Simulation summary

β-Ga2O3/β-Al0.25In0.25Ga1.5O3 on β-Al0.5Ga1.5O3(−201) by a dielectric-dependent hybrid + spin-orbit coupling -> barrier height for electrons going from the first layer to the second layer 0.070 eV, calculated band gap of the first layer 5.163 eV, calculated band gap of the second layer 5.115 eV